{"compound": "ZrSnS4", "system": "sheet, uniaxial strain of +2% in the sheet plane, transverse to the shortest primitive vector", "method": "GGA-PBEsol", "calculated direct band gap [eV]": 0.732}
{"compound": "VCo2NiSi2", "space_group": "Pmc21, #26", "system": "(001) biaxial strain, ε = +0.8%", "method": "GGA-PBE", "near-Fermi-level density of states (DOS, window half-width ≈ 0.4 eV) [states/eV per atom]": 0.918, "degree of spin polarisation around E_F [%]": 15.60, "largest single-site spin moment (m_max) [μ_B]": 0.922, "strain energy [meV per atom]": 1.347, "average in-plane normal stress (+ tensile, − compressive) [GPa]": 2.260}
{"compound": "PdCoOS", "space_group": "R3m, #160", "system": "[0001] axis strained uniaxially by -1.2%", "method": "AM05", "calculated band-gap energy [eV]": 0.00}
{"compound": "ilmenite-type ZnGeO3", "space_group": "R-3, #148", "system": "at 4.5 GPa", "method": "rigid-ion Morse (force field)", "volume per atom [A^3/atom]": 9.5}
{"compound": "AlBN2", "space_group": "P3m1, #156", "system": "[11-20] axis strained uniaxially by -1%", "method": "PBEsol+D3(BJ)", "CBM effective mass [m_0]": 0.49}
{"compound": "CdAl2Te4", "space_group": "Fd-3m, #227", "method": "SCAN", "enthalpy of formation [eV atom⁻¹]": -0.44}
{"compound": "InGaAlAs3", "space_group": "P3m1, #156", "method": "GGA-PBEsol", "volume per atom [A^3/atom]": 24.6}
{"compound": "ordered W0.75Mo0.25Si2", "space_group": "P2/m, #10", "system": "[001] axis strained uniaxially by +0.8%", "method": "PET-OMat-S (machine-learned potential)", "volume per atom [A^3/atom]": 13.7}